Calculated properties

| Compound | Space group | Method | Polycrystalline shear modulus in the Voigt-Reuss-Hill approximation [GPa] | Polycrystalline Young's modulus (Hill) [GPa] | Elastic stiffness c11 [GPa] | Elastic stiffness c12 [GPa] | Elastic stiffness c13 [GPa] | Elastic stiffness c33 [GPa] |
|---|---|---|---|---|---|---|---|---|
| tetragonal Sr3TiO5 (strontium titanium oxide) | #140 | MACE-MPA-0 (machine-learned potential) | 36.84 | 94.40 | 115.1 | 34.27 | 53.87 | 143.1 |